Computed values

Compound, Space group, System, Method, Remark, Result
tetragonal Mg4PbP2As2, No. 123, "neutral Pb vacancy defect, 36 atoms/cell", r²SCAN, -, density of states within about 0.4 eV of the Fermi level 0.510 states/eV per atom
La4PtSeS2, P2/m, "P substituting for Se, 1 in 4", r2SCAN+SOC, -, density of states within about 0.4 eV of the Fermi level 0.650 states/eV per atom
trigonal VTaNbC3, No. 156, "neutral Ta vacancy defect (site 2 of 2), 48 atoms/cell", PBEsol, -, density of states within about 0.4 eV of the Fermi level 0.376 states/eV per atom
Hf2Zr2VS10, C2/m, -, rVV10, -, density of states within about 0.4 eV of the Fermi level 0.264 states/eV per atom; spin polarisation near the Fermi level 76.41 %; largest spin moment on one atom 1.037 μB
cubic WPt12, No. 204, "neutral C interstitial defect, 26 atoms/cell", PBEsol, -, density of states within about 0.4 eV of the Fermi level 0.968 states/eV per atom
monoclinic V2WMoSi8, No. 10, "Hf-on-vanadium substitution (site 2 of 2), 1 out of 4", PBEsol, -, density of states within about 0.4 eV of the Fermi level 0.304 states/eV per atom
CuRhGe, P-62m, "Al substituting for Ge (next to 6 Cu and 3 Rh), 1 in 9", AM05, -, density of states within about 0.4 eV of the Fermi level 0.348 states/eV per atom
HfRu2Ge, Fm-3m, -, PBEsol, -, density of states within about 0.4 eV of the Fermi level 0.181 states/eV per atom
orthorhombic Ti3Ga5, No. 47, "W-on-Ti substitution (next to 8 Ga and 4 Ti), 1 out of 12", HSE06, -, density of states within about 0.4 eV of the Fermi level 0.315 states/eV per atom
tetragonal Ir4Pt2AlCo5, No. 139, -, r²SCAN, -, density of states within about 0.4 eV of the Fermi level 0.842 states/eV per atom; spin polarisation near the Fermi level -27.56 %; largest spin moment on one atom 2.214 μB
monoclinic NbPtGe, No. 11, "neutral Pt vacancy defect (next to 4 Ge), 36 atoms/cell", HSE06, -, density of states within about 0.4 eV of the Fermi level 0.405 states/eV per atom
ScNi2Al3, P63/mmc, "neutral Al-on-Ni antisite, 48-atom cell", LDA, -, density of states within about 0.4 eV of the Fermi level 0.449 states/eV per atom
LaZn2GaGe, P4/nmm, "neutral Ge vacancy, 40-atom cell", BLYP, -, density of states within about 0.4 eV of the Fermi level 0.292 states/eV per atom
orthorhombic RuIrCu2Al8, No. 21, -, optPBE-vdW, -, density of states within about 0.4 eV of the Fermi level 0.387 states/eV per atom
monoclinic TiSn2PtSe8, No. 10, "neutral Se-on-Sn antisite (site 2 of 2), 24 atoms/cell", LDA, -, density of states within about 0.4 eV of the Fermi level 0.249 states/eV per atom
Ti2GaC MAX phase, P63/mmc, "Si substituting for C, 25% Si", optB88-vdW, -, density of states within about 0.4 eV of the Fermi level 0.574 states/eV per atom
CV2, P-3m1, -, LDA, -, density of states within about 0.4 eV of the Fermi level 0.650 states/eV per atom
orthorhombic TaWAl6, No. 65, -, PBEsol, -, density of states within about 0.4 eV of the Fermi level 0.387 states/eV per atom; energy of mixing from TaAl3 and WAl3 in the I4/mmm structure -2.615 meV/atom
Pt2S3Se, P3m1, -, rVV10, -, density of states within about 0.4 eV of the Fermi level 0.194 states/eV per atom
cubic Ba2YPdO6, No. 225, -, r²SCAN, "doubtful: the average over energy may be far from the value at the Fermi level itself, and can even change the other way", density of states within about 0.4 eV of the Fermi level 0.757 states/eV per atom
CoCu2Al3, P3m1, -, PBEsol, -, density of states within about 0.4 eV of the Fermi level 0.484 states/eV per atom; spin polarisation near the Fermi level -12.96 %; largest spin moment on one atom 0.600 μB
monoclinic Sr3Ga2GeSi, No. 5, -, r²SCAN, -, density of states within about 0.4 eV of the Fermi level 0.270 states/eV per atom
rhombohedral FeGa, No. 166, "Sn-on-Ga substitution (site 1 of 3), 1 out of 13", LDA, -, density of states within about 0.4 eV of the Fermi level 0.842 states/eV per atom; spin polarisation near the Fermi level -39.97 %; net spin moment of the cell 21.41 μB; largest spin moment on one atom 1.917 μB
monoclinic Nb3CN2, No. 4, "H-on-N substitution (site 1 of 2), 1 out of 8", r2SCAN+SOC, -, density of states within about 0.4 eV of the Fermi level 0.344 states/eV per atom